Calculated properties

gaseous LaCl2(OtBu) (name: (tert-butoxo)dichlorolanthanum) was studied in binary-encounter-Bethe (BEB) theory on G0W0 levels//ωB97X-D3(BJ) (remark: not checked against measurements), where its σ_ion (total, electron impact, 100 eV) equals 25.1 Å², its σ_ion (total, electron impact, 200 eV) equals 19.7 Å², its σ_ion (total, electron impact, 500 eV) equals 11.4 Å² and its σ_ion (total, electron impact, 1000 eV) equals 6.87 Å². Si–O bond cleavage in Si(OSiH3)F2-OSiH3 (a cluster model of SiO2) by HF2⁻ in aqueous solution (1 M etchant, 2 more waters treated explicitly, associative channel) was studied in ωB97M-V/SMD//B3LYP-D4 (remark: this method missed its lab check), where its ΔGRC relative to isolated reactants (T = 25 °C) equals 18.4 kJ/mol, its ΔG‡(TS1) vs. separated reactants (Si–F formation, 25 °C) equals 19.6 kJ/mol, its free energy of intermediate 1 (adduct) at 25 °C with respect to the separated reactants equals 0.8 kJ/mol, its Gibbs energy change from the separated reactants to transition state 2 (formation of the Si–F bond accompanied by hydrogen transfer) at 25 °C equals 25.6 kJ/mol, its relative free energy at 25 °C of the adduct formed as the second intermediate, with the sum of the isolated reactants set to zero equals 19.4 kJ/mol and its G(INT3, adduct) − G(separated reactants) at 25 °C equals -7.2 kJ/mol. The reaction O-H* + TaF5 → O-TaF4* + HF (first ligand exchange) on hydroxylated α-Al2O3(0001) (15.3 bridging OH nm⁻²) (1.37 nm² surface cell) was studied in r²SCAN+rVV10, where its zero-point vibrational energy (ZPVE) correction to the barrier from the adsorbed state equals -0.05 eV, its ZPE contribution to the barrier height measured from the separated reactants equals -0.02 eV and its vibrational zero-point energy of the separated products relative to the separated reactants equals -0.06 eV. MgZnO2 (Pmc21) with Hf on 6.25% of the Zn sites (1.3×10²¹ cm⁻³) (ordered alloy, periodic array of neutral dopants, at the undoped r2SCAN lattice, no spin-orbit coupling) was studied in LAK on r²SCAN geometries (remark: not checked against measurements; the conduction band edge is ill-defined), where its energy of the lowest split conduction-band-edge level in the doped crystal relative to the undoped edge equals -0.448 eV, its unfolding weight of the lowest-energy CBM sublevel equals 67 %, its ΔEC on doping, 2nd-lowest sublevel of the split edge equals 0.970 eV and its spectral weight of the second-lowest level of the split conduction band edge equals 28 %. A hafnium–hafnium defect pair (HfLa–HfLa) in hexagonal La2O3 in P-3m1, trigonal (charge -1, spin 1/2, about C1 symmetry, nucleus: La with 7 O at 2.29 to 2.66 Å, 6.62 Å from the atom with the most spin) was studied in HSE06 (remark: this charge is never the stable one; the cell is far too small for this state; the isotropic part lacks core polarization), where its principal ¹³⁹La hyperfine coupling of smallest magnitude equals 21.7 MHz, its intermediate-magnitude principal value of the HFC tensor A(¹³⁹La) equals 22.7 MHz and its largest-magnitude principal value of the HFC tensor A(¹³⁹La) equals 23.3 MHz. InGaZnO4 (R3m) doped with thallium to 7.7×10²⁰ atoms/cm³ (6.25% of the zinc sites) (gallium and zinc occupying different crystal layers, neutral dopant superlattice, r2SCAN cell parameters of the undoped host, SOC excluded) was studied in LAK on r²SCAN geometries (remark: not checked against measurements), where its unfolded-band spectral weight at kF equals 53 %, its relative Tl weight in the band's Fermi-surface states equals 22 % and its fraction of the band on the replaced host atom prior to doping, at the Fermi surface equals 0.5 %. Within r²SCAN, a sodium–titanium defect pair (NaMg–TiMg) in periclase (MgO) (defect charge of +1) is found to have an average partial charge from Bader analysis of 2 oxygen atoms 1.5 Å away from the defect center of -1.47 e, an average partial charge from Bader analysis of 2 oxygen atoms 2.5 Å away from the defect center of -1.54 e, an average partial charge from Bader analysis of 2 magnesium atoms 2.6 Å away from the defect center of 1.67 e, an average partial charge from Bader analysis of 2 oxygen atoms 2.6 Å away from the defect center of -1.65 e, an average partial charge from Bader analysis of 2 oxygen atoms 3.3 Å away from the defect center of -1.55 e and an average partial charge from Bader analysis of 2 oxygen atoms 3.4 Å away from the defect center of -1.65 e. Within transition-state theory on rev-vdW-DF2//r²SCAN+rVV10, the reaction Ni(CO)4 → Ni(CO)3* + CO (neutral ligand's displacement) on NH2/NH-terminated β-Si3N4(0001) (6.0 NH2 nm⁻², 6.0 NH nm⁻²) (surface cell area 1.50 nm²) (remark: not checked against measurements) is found to have a log10 of the rate constant in s⁻¹ from the adsorbed state at 300 °C of 4.8 and a log10 of the rate constant in s⁻¹ from the adsorbed state at 400 °C of 6.2. A tungsten dopant on an indium site (WIn) in InAl3P4 in P-43m, cubic (alloy with an ordered atomic arrangement) was studied in r²SCAN with HSE06 band edges (remark: a further charge may be stable), where its lowest charge state that is stable equals -1 e. Within ωB97M-V/SMD//B3LYP-D4, In–As bond cleavage in In(OH)2(H2O)-AsH2 (a cluster model of InAs) by OH⁻ in aqueous solution (reactants plus 3 explicit H2O, etchant conc. 1 M, hydrolysis route) (remark: this method missed its lab check; includes the metal's uptake of water; the metal may hold too few waters) is found to have an electronic energy of the first transition state relative to the separated reactants (In-As breaks) of -11.8 kJ/mol. Within r²SCAN+rVV10//rev-vdW-DF2, H loss from Si3H8* to give SiH3SiH2SiH2* and H* on the Si-terminated (112) facet of tetragonal-phase MoSi2 already carrying 5.6 I adatoms per nm² (1.24 nm² surface supercell) (remark: the same calculation in rev-vdW-DF2 missed its lab check on clean surfaces' barriers; the barrier may be far too high, as the path may not begin at the reactant's lowest pose; the surface itself rearranges; the layer rearranges into a higher form than its reference, and a lower one may exist; the search may have missed a lower arrangement of the layer; it binds differently on the clean surface) is found to have a transition-state energy relative to that on the clean surface, both referenced to the gas phase of 0.87 eV. a short-circuited Mo(110)/Hf0.5Zr0.5O2(001)/Mo(110) capacitor with a polar Pca2_1 film (8 cation planes thick, ordered alloy, bcc Mo strained to fit the film, abrupt single-domain model, polarization counted from cubic fluorite, with Pt in place of the metal of the electrode's first plane at its top interface, polarized away from the top interface, planes counted from the interface that the polarization points away from) was studied in r²SCAN+rVV10 (remark: not checked against measurements; an electrode reconstructed), where its average atoms-in-molecules (AIM) charge per cation in cation layer 1 equals 2.60 e, its average atoms-in-molecules (AIM) charge per cation in cation layer 2 equals 2.67 e, its average atoms-in-molecules (AIM) charge per cation in cation layer 3 equals 2.67 e, its average atoms-in-molecules (AIM) charge per cation in cation layer 4 equals 2.67 e, its average atoms-in-molecules (AIM) charge per cation in cation layer 5 equals 2.67 e and its average atoms-in-molecules (AIM) charge per cation in cation layer 6 equals 2.67 e. Within binary-encounter-Bethe (BEB) theory on G0W0 levels//ωB97X-D3(BJ), gaseous V(OH) (name: hydroxovanadium) (remark: not checked against measurements) is found to have a σ_ion (total, electron impact, 50 eV) of 6.85 Å², a σ_ion (total, electron impact, 70 eV) of 7.20 Å², a σ_ion (total, electron impact, 100 eV) of 7.11 Å², a σ_ion (total, electron impact, 200 eV) of 5.92 Å², a σ_ion (total, electron impact, 500 eV) of 3.67 Å² and a σ_ion (total, electron impact, 1000 eV) of 2.27 Å². An iron dopant on an indium site (FeIn) in bixbyite In2O3 (In(S6) site, +1 charge state, 4 unpaired electrons, without free-carrier scattering, defect density 1×10^20 cm^-3) was studied in PBEsol (partly with r²SCAN force constants) + T-matrix and Boltzmann transport (remark: the same calculation in r2SCAN missed its lab check on dopants that give free carriers; the defect's scattering is probably a little low; leaves out scattering by the defect's spin or reorientation; the change in the bonds probably reaches beyond the atoms calculated), where its lattice thermal conductivity (T = 300 K, boundary mean free path Λb = 20 nm) equals 3.28 W/(m·K), its lattice thermal conductivity (T = 300 K, boundary mean free path Λb = 100 nm) equals 5.30 W/(m·K) and its lattice thermal conductivity (T = 300 K, boundary mean free path Λb = 1000 nm) equals 8.81 W/(m·K). a 4-atom In cluster on monolayer MoTe2 (lowest form found, unreacted with the surface) was studied in rev-vdW-DF2 (remark: the same calculation in r2SCAN+rVV10 missed its lab check), where its per-atom dissociation energy of the supported cluster into isolated adatoms equals 0.52 eV, its adatom detachment energy (one atom, final state an isolated adatom) equals 1.13 eV, its E_bind per atom, free-atom reference (positive = stable) equals 1.70 eV and its energy cost of dividing into two surface-bound clusters with 2 and 2 atoms equals 1.39 eV. Within r²SCAN ΔSCF on r²SCAN+rVV10 geometries, a Hf atom (bonded to 3 N and C, and to 3 Mo of the surface) of intact adsorbed HfCp(NMe2)3 on pristine Mo(110) (coverage 0.89 × 10¹⁴ cm⁻²) (remark: not checked against measurements; partly dissociated, with a bond stretched by over 18%; less sure for a transition metal in a compound) is found to have a core-level Hf 4f7/2 binding-energy shift (relative to Hf bonded to 3 N and 5 C in gaseous HfCp(NMe2)3, after adding the adsorbate-free surface's work function) of -0.72 eV, an initial-state part of the Hf 4f7/2 shift (relative to Hf bonded to 3 N and 5 C in gaseous HfCp(NMe2)3, after adding the adsorbate-free surface's work function) of 1.57 eV and a final-state (screening) part of the Hf 4f7/2 shift (relative to Hf bonded to 3 N and 5 C in gaseous HfCp(NMe2)3, after adding the adsorbate-free surface's work function) of -2.29 eV. m-Hf0.5Zr0.5O2 (space group P21/c) with uncompensated oxygen vacancies at 3.12% of oxygen sites (on a (001) polar-phase template at -2% epitaxial strain, in its own energetically favored orientation, one Hf16Zr16O62 quasirandom configuration) was studied in r²SCAN+rVV10, where its V per cation equals 33.50 Å^3 and its average in-plane stress (positive = tensile, negative = compressive) equals -9.4 GPa. P-3m1 HfS2 doped with 6.2×10^20 cm^-3 Br on S sites (2.08% substitution) (non-SOC calculation, bulk layered phase, ordered array of charge-neutral dopants, undoped lattice constants from r2SCAN+rVV10) was studied in HSE06 on r²SCAN+rVV10 geometries (remark: not checked against measurements), where its electron Fermi energy (EF − Ec) with the donors replaced by host atoms and their electrons compensated by jellium equals 0.116 eV. Within ωB97M-V//r²SCAN+rVV10, GaMe3 adsorbed on GaN(0001), with three F for every four top Ga atoms (coverage 0.95 per nm², reacted: split into GaC2H6 (on F and Ga) and CH3 (on Ga), 1 Ga-C bond opened) (remark: not checked against measurements; the slab has an unscreened polarization field; other products may be lower) is found to have an E_ads for reactive adsorption from the gas phase (negative if exothermic) of -3.26 eV. Within TASK, H added to a regular Si-Si bond near the interface of SiO2 on unstrained Si0.5Ge0.5(001) (0.7 Å deep in Si0.5Ge0.5, measured from interface 2) (remark: one site in one model; shallow levels aren't counted; the passivant doesn't stay bonded at the defect) is found to have a thermodynamically stable charge state for EF at the Si0.5Ge0.5 valence band maximum of 1 e and a stable charge q at the Si0.5Ge0.5 conduction-band edge Fermi level position of -1 e. a Ga vacancy with added 2 H near the interface of SiO2 on the polar faces of GaN (3.3 Å from the SiO2/Ga-face GaN(0001) interface (interface 1), on the GaN side) was studied in HSE06 (remark: one site in one model; shallow levels aren't counted; a broken-symmetry spin state), where its thermodynamically stable charge state for EF at the GaN valence band maximum equals 1 e and its stable charge q at the GaN conduction-band edge Fermi level position equals -1 e. a freestanding (112)-oriented tetragonal Hf0.5Zr0.5O2 (P42/nmc) thin film with a thickness of 8 cation layers (indexing cell: 3.6 × 3.6 × 5.2 Å, cation order: alternating Hf/Zr planes, H2O coverage: 5 per 37 Å² cell on each face) was studied in PBEsol on r²SCAN+rVV10 geometries (remark: the same calculation in r2SCAN+rVV10 missed its lab check; it may have no barrier to the lower form; rough, as the bare film leaves this phase; only metastable), where its reaction energy per H2O taken up by the bare film (negative if exothermic) equals -1.049 eV. I trapped at a vacancy of Ni in NiAl in Pm-3m (I next to 8 Al and 6 Ni) was studied in r²SCAN (remark: not checked against measurements; the lowest interstitial has a host atom off its site, which may take a high barrier to reach; the small cell strains the interstitial, raising its energy), where its binding energy of interstitial iodine to the vacancy excluding ZPE (positive for attraction) equals 4.25 eV and its vacancy trapping energy of interstitial iodine with zero-point correction (positive when trapping is favorable) equals 4.25 eV. a substrate-free ZrO2 film 6 cation layers thick, cut parallel to the (001) plane of the monoclinic P21/c crystal (1 La_Zr and 1 H_i in a bare 2×1 cell of 54 Å², dopants in the first subsurface cation layer) was studied in one-shot HSE06 on r²SCAN+rVV10 orbitals and geometries (remark: the same calculation in r2SCAN+rVV10 missed its lab check), where its La segregation energy with respect to the middle of the slab (negative values favour segregation) equals -0.957 eV per La. Within r²SCAN, an O atom (bonded to 3 Ga; 2.90 Å from the defect) at an O vacancy holding one H (charge -1; as H on metal; the missing O was bonded to 1 In and 2 Ga; nearest metals Ga at 1.7 Å, Ga at 1.9 Å, In at 2.2 Å, In at 3.2 Å and Ga at 3.5 Å) in amorphous ternary oxide containing indium and gallium in a mole ratio of 1 to 2 (remark: not checked against measurements; a learned potential made the glass; the structure isn't a minimum in HSE06; metals trap two of the electrons, and in HSE06 such forms are almost never as stable as charge +1; without the cell's charged background, about 0.2 eV higher per unit of positive charge; with the core hole its sign may differ) is found to have a ΔEB(O 1s, initial state) with respect to the pristine-film O average of 0.42 eV and a change in the atom's initial-state O 1s binding energy on introducing the defect of 0.04 eV. Ti on Zn's site in zinc-blende ZnS in F-43m (net spin 1 μB at charge +1 and 2 μB at charge 0) was studied in DD-r²SCAN, where its ΔQ (+1/0) equals 1.69 amu^½ Å and its largest shift in atomic position between the relaxed +1 and 0 charge states equals 0.09 Å. tetragonal (P42/nmc) Hf0.5Zr0.5O2 with Ga on 3.12% of the cation sites and F on 1.56% of the anion sites (stress-free, one quasi-random Zr16Hf15GaO63F cell) was studied in r²SCAN (remark: the same calculation in r2SCAN+rVV10 missed its lab check; the tetragonal cell is distorted, and is tetragonal only on average; functionals disagree widely), where its mean strain-clamped static permittivity, electronic plus ionic equals 31.6, its minimum principal value of the static relative permittivity tensor at fixed strain equals 18.3, its intermediate principal static dielectric constant at constant strain equals 34.4 and its largest eigenvalue of the static dielectric tensor at fixed strain equals 42.1. diffusion of the pair of substitutional Ti and a vacancy on Al sites along the Σ3 (112)[1-10] symmetric tilt grain boundary in L12 Al3Sc was studied in r²SCAN (remark: not checked against measurements; not relaxed in its magnetic state), where its lowest activation energy for migration along the boundary minus that in the bulk equals 1.15 eV and its migration barrier in the easiest direction minus the bulk's, plus the segregation energy equals -0.31 eV. Within HSE06, interstitial H near the interface of SiO2 on 4H-SiC(1-100) (1.8 Å into the amorphous SiO2 from interface 2, bonded to 1 O at charge +1, bonded to 1 C at charge -1) (remark: one site in one model; the H stays a proton, with its electrons on the stack's own atoms) is found to have a net spin moment of the cell at charge 0 of 1 μB, a nearest-neighbor distance of the H atom, to O, charge state 0 of 0.969 Å, a net atomic charge on the H atom from IAO population analysis, charge state 0 of 0.39 e and a highest Hirshfeld atomic spin density, on C, q = 0 of 0.58 μB. gaseous BCl3(OMe2) (name: trichloro(dimethyl ether)boron) was studied in G0W0@ωB97X-D3(BJ)//ωB97X-D3(BJ), where its binding energy of occupied level 1, counted from the highest, with levels of like energy grouped equals 10.6 eV, its binding energy of occupied level 2, counted from the highest, with levels of like energy grouped equals 11.0 eV, its binding energy of occupied level 3, counted from the highest, with levels of like energy grouped equals 11.7 eV, its binding energy of occupied level 4, counted from the highest, with levels of like energy grouped equals 11.9 eV, its binding energy of occupied level 5, counted from the highest, with levels of like energy grouped equals 12.8 eV and its binding energy of occupied level 6, counted from the highest, with levels of like energy grouped equals 14.0 eV. An O atom (bonded to 1 N at 1.42 Å and 2 In at 2.17 to 2.23 Å; bonded to the added N; 6.9 Å into the amorphous In3GaZn2O8 from the other interface) at an O vacancy with added N (charge +4; spin moment 1 μB; 6.9 Å into the amorphous In3GaZn2O8 from the interface) in a stack of Al2O3 on In3GaZn2O8 (both amorphous) was studied in r²SCAN ΔSCF on HSE06 geometries (remark: atoms' shifts narrowly missed their lab check; one small model of the interface; the mean of any spin-split line; includes a wider rearrangement of the stack; an unsure alignment; atoms move off their sites), where its core-level shift (CLS) of O 1s from its mean binding energy inside the pristine (defect-free) amorphous In3GaZn2O8 equals 3.14 eV. a Si dangling bond (backed by three O) with added NH2 near the interface of nitrided SiO2 on Si(001) (distance from interface 1 into the amorphous SiO2: 5.9 Å) was studied in r²SCAN (remark: one site in one model; shallow levels aren't counted; a lower structure may be missing), where its equilibrium charge state for any Fermi level position in the Si gap equals 0.00 e.